Simulation summary

reaction MoO2(acac)2* → MoO2(acac)* + acac* on Mo(321) precovered with 1.2 acac per nm², 1.67 nm² cell, acac: acetylacetonate by harmonic transition-state theory on optB88-vdW//rev-vdW-DF2 (remark: the same calculation in rev-vdW-DF2 missed its lab check on clean surfaces' barriers; the barrier may be far too high, as the path may not begin at the reactant's lowest pose; DFT didn't follow the whole path; may be too fast, as any rise to the separated fragments isn't counted) => log10 of the forward rate constant in s⁻¹ (200 °C) 8.5, log10 of the forward rate constant in s⁻¹ (300 °C) 9.2, log10 of the forward rate constant in s⁻¹ (400 °C) 9.8, log10 of the reaction probability per collision from the gas (300 °C, if the layer doesn't block it) 0.0
the gas-phase ligand exchange PtCl2(CO)2 + Ga(CH3)3 → Pt(CH3)Cl(CO)2 + Ga(CH3)2Cl by ωB97X-D3(BJ) => Pt-Cl distance (reacting bond in the first reactant) 2.28 Å, Pt-Cl Mayer bond order (reacting bond in the first reactant) 0.81, Hirshfeld charge on the Pt in the first reactant 0.33 e, Ga-C distance (reacting bond in the second reactant) 1.97 Å, Ga-C Mayer bond order (reacting bond in the second reactant) 1.03, Hirshfeld charge on the Ga in the second reactant 0.52 e
isolated Ru atom adsorbed at the B-type ledge of Au(111) (triangular microfacet geometry) by r2SCAN+rVV10 (remark: this method missed its lab check on barriers; the adatom is metastable, as it's lower once it enters or rearranges the surface; a lower route may have been missed) => barrier for descending the step by a hop, from its upper edge 0.555 eV
GaAs (F-43m), V_Ga at the Ga core of the Lomer edge dislocation, Burgers vector 1/2⟨110⟩, line along ⟨110⟩, glide plane (001), core structure: 5/7 ring, one defect per 16.0 Å of line by HSE06 on r2SCAN geometries (remark: the same calculation in r2SCAN missed its lab check in Si; may be much too strong, as the cell's other dislocations add to the shear; includes the potential of a charged line, which depends on the cell; the crystal between the cell's cores is strongly sheared; a neighbour fills the vacancy at the core or in the bulk) => binding energy to the dislocation (positive if they attract, Fermi level 0.28 eV above the valence band) 2.52 eV, binding energy to the dislocation (positive if they attract, Fermi level 0.69 eV above the valence band) 1.17 eV
α-quartz SiO2(0001) (9.7 geminal silanols per nm²) with 6.3 OH per nm² replaced by Cl, one impact of a neutral 50 eV Ar atom, incident along the normal, aimed at a point 0.1 Å from the highest Si atom, on a line that passes 1.97 Å from Cl 2.7 Å above the top and 1.32 Å from H 1.7 Å above the top, slab at 0 K, at the moment of the greatest force on the projectile by r2SCAN+rVV10 on r2SCAN geometries (remark: not checked against measurements; one trajectory, not a mean) => potential energy (relative to the slab at rest and the projectile far away) 21.32 eV
hydroxylated m-HfO2(-111) with 2.3 terminal and 2.3 bridging OH groups per nm², band of the bend of OH bonded to two Hf (the lower in wavenumber of 2 such; 2 modes per cell) at the reacting site before the step O-H* + MoF6 → O-MoF5* + HF, cell area 1.3 nm² by rev-vdW-DF2 (remark: such values missed their lab check in r2SCAN+rVV10; other bonds also changed, which the equation doesn't show) => harmonic wavenumber (intensity-weighted mean) 939 cm-1
HfZrO4 (Pc), H-W pair (H(i)–W(Hf)), net magnetization 2 μB (q = -1), 1 μB (q = -2), metastable geometry for q = -2 by r²SCAN (remark: the host also self-traps holes; such values missed their lab check) => emission width at 0 K (hole capture at charge -2) 0.46 eV
tetragonal rutile SnO2, In-Al pair (In(Sn)–Al(Sn)), charge -1, spin 1/2, about Cs symmetry, nucleus: Sn with 6 O at 2.02 to 2.11 Å, 3.72 Å from the atom with the most spin by DD-PBE0 on HSE06 geometries (remark: the isotropic part lacks core polarization) => isotropic ¹¹⁹Sn hyperfine coupling a 16.0 MHz, axial ¹¹⁹Sn hyperfine coupling b (A∥ = a + 2b) -0.41 MHz
Hf (P63/mmc), substitutional Ga atom (Ga(Hf)) by RPBE on r2SCAN geometries (remark: not checked against measurements) => solution energy (against bulk Ga) -0.50 eV
InGaZnO4 (P2/m), Li on Zn's site next to Sn on Ga's site, Ga and Zn ordered in rows, charge +1, spin 1/2, about C1 symmetry, nucleus: Li with 4 O at 1.91 to 2.14 Å, part of the defect, 2.14 Å from the atom with the most spin by HSE => principal ⁷Li hyperfine value (smallest in size) 1.72 MHz, principal ⁷Li hyperfine value (middle in size) -4.32 MHz, principal ⁷Li hyperfine value (largest in size) -5.17 MHz
V_O–H pair near the orthorhombic Hf0.5Zr0.5O2(100)/amorphous Al2O3 heterointerface, in the amorphous Al2O3, 0.7 Å away from interface 1 by TASK (remark: one site in one model; one charge is only metastable; the passivant doesn't stay bonded at the defect; the same calculation in HSE06 missed its lab check) => transition level above valence band of orthorhombic Hf0.5Zr0.5O2 (+2/+1) 0.45 eV
slab of Si(111) in which every first-layer atom is bonded to one OH, etch step (*Si)3Si(OH) + HCl(g) → (*Si)3SiCl + H2O(g) (HCl replacing OH), 1.15 nm² surface cell by transition-state theory on r2SCAN+rVV10 (remark: this method missed its lab check on barriers; a higher saddle may lie on the way; the saddle covers only a later part of the step) => log10 of the rate constant of crossing the barrier in s⁻¹ (from the adsorbed state, 25 °C) 1.1, log10 of the rate constant of crossing the barrier in s⁻¹ (from the adsorbed state, 250 °C) 6.1, log10 of the rate constant of crossing the barrier in s⁻¹ (from the adsorbed state, 600 °C) 8.8
Ga3AlP4 (P-43m), Pb replacing Al (Pb(Al)), ordered phase of the alloy by r²SCAN (remark: this charge state isn't settled) => distance from the Pb atom to its nearest neighbour, P (charge 0) 2.64 Å, displacement of the Pb atom from the lattice site (charge 0) 0.01 Å, distance from the Pb atom to its nearest neighbour, P (charge -1) 2.69 Å, displacement of the Pb atom from the lattice site (charge -1) 0.31 Å
a-In–Ga–Zn–O with cation ratio In:Ga:Zn = 10:1:1, O atom (bonded to 3 In and 1 Ga; to 2 In and 1 Ga without the defect; 3.03 Å from the defect) at interstitial H (charge +1; as a hydroxyl; nearest metals Ga at 2.4 Å, In at 2.6 Å, In at 2.8 Å, In at 2.9 Å and Zn at 3.2 Å) by HSE06 on r2SCAN geometries (remark: such values missed their lab check; a learned potential made the glass; includes a lasting rearrangement of the glass) => quadrupole coupling C_Q of ¹⁷O 1.98 MHz
Ni(CH2CHCH2)2* → Ni(CH2CHCH2)(CH2CHCH)* + H* on the Ni-terminated (100) surface of δ-Ni2Si (b < a < c setting) with 2.9 N(CH3)2/nm² preadsorbed, surface cell area 1.05 nm² by RPBE//rev-vdW-DF2 (remark: the layer rearranges into a higher form than its reference, and a lower one may exist; an adsorbed state may be short-lived; the reactant is unbound in this method, so this means little) => activation barrier from the adsorbed reactant 0.93 eV
bare β-Si3N4(0001), C atom (in C2H7Si; bonded to 3 H and Si; one of 2 alike) of reacted SiHMe3 (split into C2H7Si (on N and Si) and CH3 (on Si)), coverage 0.67 per nm² by r2SCAN+rVV10 (remark: the surface is metastable, as it has a lower form; other products may be lower) => shortest bond length C-H 1.09 Å, longest bond length C-H 1.10 Å, bond length C-Si 1.84 Å, height above the adsorbate-free surface's top heavy atom 2.0 Å
the reaction Rh(CH3C(O)CHC(CH2)O)(acac)2* → Rh(acac)2* + CH3C(O)CHC(CH2)O* on Rh(111) precovered with 23.5 B per nm², 1.57 nm² cell, acac: acetylacetonate by harmonic transition-state theory on optB88-vdW//rev-vdW-DF2 (remark: the same calculation in rev-vdW-DF2 missed its lab check on clean surfaces' barriers; the surface itself rearranges; the layer rearranges into a higher form than its reference, and a lower one may exist; the layer has a lower arrangement that the search missed; counts from the reactant's rearranged layer; the search may have missed a lower arrangement of the layer) => log10 of the backward rate constant in s⁻¹ (300 °C, per site at unit coverages) -11.2
transition state of the gas-phase protolysis Ru(CH3)Cp(CO)2 + HI → Ru(CH3)I(CO)2 + CpH, singlet PES by ωB97X-D3(BJ) => H-C distance (forming bond) 1.26 Å, H-C Mayer bond order (forming bond) 0.54
(2×1) phase of Cl-covered Ge(001), reaction SiH2(g) + Cl* → SiH2Cl* (insertion in a surface bond) at a surface Ge atom, 2.56 nm² surface cell by r2SCAN+rVV10 (remark: a structure isn't fully relaxed; other bonds change too) => zero-point correction to the transition-state energy (relative to the separated reactants) 0.14 eV, zero-point correction to the reaction energy (from the separated reactants to the product) 0.18 eV
MFM capacitor of tetragonal (P4mm) KNbO3 (001) with its Rh-terminated RhAl(001) top and bottom electrodes shorted, 16 cation planes thick, ending in NbO2 below and KO above, CsCl-type RhAl strained to fit the film, abrupt single-domain model, polarized toward the top interface, reached by spontaneous reversal from the opposite polarity, planes counted from the interface that the polarization points away from by r2SCAN+rVV10 (remark: not checked against measurements; the electrode is strained by up to 5.6%) => density of states at the Fermi level in cation plane 13 0.018 per eV per cation, density of states at the Fermi level in cation plane 14 0.0016 per eV per cation, density of states at the Fermi level in cation plane 15 0.24 per eV per cation, density of states at the Fermi level in cation plane 16 0.072 per eV per cation
gaseous Au(N2), name: (dinitrogen)gold by G0W0@ωB97X-D3(BJ)//ωB97X-D3(BJ) (remark: not checked against measurements) => binding energy of occupied level 7 (counted from the highest, with levels of like energy grouped) 34.8 eV
nitrogen vacancy near the Si3N4/Si(111) interface, interface 1, depth 0.8 Å into a-Si3N4, 3 silicon neighbors by r²SCAN (remark: one site in one model; shallow levels aren't counted) => stable charge across the gap of Si 1 e
the aqueous cleavage of the Si-Ge bond of SiH2(GeH3)-GeH3 (a cluster model of SiGe) by F⁻, 6 further explicit waters, etchant at 1 mol/L, associative path by PBE0-D3(BJ)/SMD//B3LYP-D4 (remark: this method missed its lab check) => Gibbs energy of the product complex relative to the separated reactants (25 °C) -0.2 kJ/mol
V_O in a-In-Sn-O (In:Sn = 1:1), average over 3 sites, each O site surrounded by 1 In + 2 Sn by HSE (remark: a learned potential made the glass; probably too shallow; leaves out levels buried in the valence band; some of its traps are shallow in r2SCAN, and may ionise in a larger cell) => filled Kohn-Sham defect level relative to the conduction band minimum (charge 0) -1.18 eV